Computed values

Task: estimate the GGA-PBEsol result for InBi (P-6m2).
Answer: G 8 GPa and elastic modulus (E) 21 GPa

Task: estimate the r2SCAN+rVV10 result for Nb2MoSb2AsTe4 (I-42m).
Answer: G 75 GPa and elastic modulus (E) 183 GPa

Task: estimate the r²SCAN result for TiGe7O16 (Cmmm).
Answer: G 143 GPa and elastic modulus (E) 361 GPa

Task: estimate the GGA-PBEsol result for LiTiVN3 (Imm2).
Answer: G 181 GPa and elastic modulus (E) 433 GPa

Task: estimate the r²SCAN result for Ru8Ga4Sn9 (C2/c).
Answer: G 74 GPa and elastic modulus (E) 190 GPa

Q: What does r2SCAN+rVV10 give for LiPtSe (F-43m)?
A: The G is 12 GPa and the elastic modulus (E) is 35 GPa.

Q: What does r²SCAN give for SrRhGeH (P4/mmm)?
A: The G is 43 GPa and the elastic modulus (E) is 106 GPa.

Q: What does r²SCAN give for CdSbP (P4_122)?
A: The G is 22 GPa and the elastic modulus (E) is 56 GPa.

Q: What does r²SCAN give for LuW3C (P4/mmm)?
A: The G is 122 GPa and the elastic modulus (E) is 314 GPa.

Q: What does r2SCAN+rVV10 give for Cu2Mg5Cd3I18 (P321)?
A: The G is 10 GPa and the elastic modulus (E) is 26 GPa.

Experiment gives Zn3As2 (phase not stated) a Young's modulus of 62.3 GPa (polycrystal, ultrasonic wave velocities).
Q: What does r²SCAN give for Zn3As2 (P-1)?
A: The G is 31 GPa and the elastic modulus (E) is 80 GPa.

Task: estimate the r²SCAN result for Sr7Sn2Bi2 (R-3m).
Answer: G 15 GPa and elastic modulus (E) 37 GPa

Q: What does r²SCAN give for Sr6Mg23Bi (Fm-3m)?
A: The G is 19 GPa and the elastic modulus (E) is 46 GPa.

Q: What does r²SCAN give for tetragonal YPO4?
A: The G is 65 GPa and the elastic modulus (E) is 171 GPa.

Task: estimate the r²SCAN result for Ca2MgAl3Si3P (Pm).
Answer: G 49 GPa and elastic modulus (E) 117 GPa

Task: estimate the r²SCAN result for cubic YOF (F-43m).
Answer: G 74 GPa and elastic modulus (E) 192 GPa

Task: estimate the r2SCAN+rVV10 result for KLaCd2Te2S2 (P-3m1).
Answer: G 15 GPa and elastic modulus (E) 40 GPa

Task: estimate the r²SCAN result for Ba2GeS4 (Pnma).
Answer: G 12 GPa and elastic modulus (E) 32 GPa

Task: estimate the r²SCAN result for CrAlGe (Fdd2).
Answer: G 69 GPa and elastic modulus (E) 162 GPa

Q: What does r²SCAN give for Sc2TcAg (Fm-3m)?
A: The G is 47 GPa and the elastic modulus (E) is 125 GPa.

Q: What does r²SCAN give for Pt8Si3B (Cm)?
A: The G is 64 GPa and the elastic modulus (E) is 177 GPa.

Q: What does r2SCAN+U give for Ca2RhVO6 (P2_1/c)?
A: The G is 89 GPa and the elastic modulus (E) is 232 GPa.

Task: estimate the r2SCAN+rVV10 result for BeZn3Al4Sb4Te4 (Pm).
Answer: G 30 GPa and elastic modulus (E) 76 GPa

Q: What does r²SCAN give for LiSc2MgZn2Ga4Al14 (P4mm)?
A: The G is 47 GPa and the elastic modulus (E) is 119 GPa.

Q: What does r²SCAN give for MgMnS2 (P-4m2)?
A: The G is 20 GPa and the elastic modulus (E) is 54 GPa.

Task: estimate the r2SCAN+rVV10 result for Cs2InSb2 (Pnma).
Answer: G 7 GPa and elastic modulus (E) 19 GPa

Task: estimate the r²SCAN result for KBa2CrNbReO9 (P6_3mc).
Answer: G 74 GPa and elastic modulus (E) 188 GPa

Task: estimate the GGA-PBEsol result for ScPtH (P4/mmm).
Answer: G 44 GPa and elastic modulus (E) 118 GPa

Q: What does r2SCAN+rVV10 give for LiBa2InTe3 (P3m1)?
A: The G is 8 GPa and the elastic modulus (E) is 21 GPa.

Q: What does r²SCAN give for TlBaLaSi3O9 (Cc)?
A: The G is 29 GPa and the elastic modulus (E) is 75 GPa.

Q: What does GGA-PBEsol give for LaIr2CdBi2 (P-4m2)?
A: The G is 26 GPa and the elastic modulus (E) is 71 GPa.

Task: estimate the r²SCAN result for Li2Mn3Co3NiGe3 (Imm2).
Answer: G 75 GPa and elastic modulus (E) 189 GPa